{"formula": "ZnCa2N2", "sg": "#139", "xc": "r2SCAN", "me* [mₑ]": 1.20}
{"formula": "SnHfS3Se", "sg": "#156", "case": "Br_S center (site 2 of 3), sublattice concentration 1/12", "xc": "r2SCAN+D3(BJ)", "substitution energy [eV]": 0.45}
{"formula": "LaCeTe6", "sg": "#38", "case": "nanosheet, 1 monolayer", "xc": "PBE+D3(BJ)", "remark": "doubtful", "mean density of states in a window of roughly ±0.2 eV centred on EF [states/eV per atom]": 0.819, "degree of spin polarisation around EF [%]": 60.48}
{"formula": "Ti3Ta2NbC6", "sg": "P2/m", "xc": "SCAN", "mean density of states in a window of roughly ±0.4 eV centred on EF [states/eV per atom]": 0.275}
{"formula": "spinel zinc gallium oxide", "case": "V_Zn^{×} center, pure-element reservoirs, 28-atom supercell", "xc": "PET-OMat-S (machine-learned potential)", "E_form [eV]": 6.11}
{"formula": "Mo3WN2", "sg": "#25", "xc": "r2SCAN", "mean density of states in a window of roughly ±0.4 eV centred on EF [states/eV per atom]": 0.584}
{"formula": "SnSiO4 (110) surface", "sg": "#20", "case": "film thickness 5.1 Å", "xc": "PBEsol", "E_vac − E_CBM [eV]": 5.61}
{"formula": "Sb2S3", "sg": "Pnma", "case": "sheet, 1 layer", "xc": "LDA", "E_vac − E_CBM [eV]": 4.56}
{"formula": "WC-type NbN", "sg": "P-6m2", "case": "(11-20) surface, 13.3 Å film", "xc": "MACE-MPA-0 (machine-learned potential)", "γ_surf [J m-2]": 2.40}
{"formula": "MgZnSe2", "sg": "P3m1", "xc": "PBEsol", "hole conductivity effective mass (directional harmonic mean) [mₑ]": 0.335, "Voigt–Reuss–Hill shear modulus [GPa]": 19.18, "VRH Young's modulus [GPa]": 51.55, "C11 [GPa]": 82.41, "C12 [GPa]": 43.35}
{"formula": "fergusonite YNbO4", "sg": "C2/c", "case": "neutral Y vacancy, 24-atom cell, from the pure elements", "xc": "MACE-MPA-0+D3(BJ) (machine-learned potential)", "E_form [eV]": 14.72}
{"formula": "GaAl3SbAs3", "sg": "#160", "xc": "PET-OMAD-S (machine-learned potential)", "V/N [Å³/atom]": 24.3}
{"formula": "γ-CuBr", "sg": "F-43m", "case": "(110) surface, 4.0 Å film", "xc": "r2SCAN", "nearest-neighbor distance averaged over all atoms [Å]": 2.355, "slab thickness between the outermost nuclei [Å]": 2.325, "shortest interatomic distance d_min [Å]": 2.355}
{"formula": "MnSb (manganese monoantimonide)", "case": "(11-20)-oriented slab, thickness ≈ 8 Å, Ni substituted for the outermost Mn", "xc": "r2SCAN", "net magnetic moment μ [μ_B/atom]": 0.77}
{"formula": "γ-CuTi (001) surface", "case": "film thickness 17.5 Å", "xc": "LDA", "computed E_gap [eV]": 0.00}
{"formula": "Cd5S4Se", "sg": "#8", "xc": "r2SCAN", "unit-cell edge length a [Å]": 7.260, "cell length b [Å]": 4.191, "c [Å]": 17.29}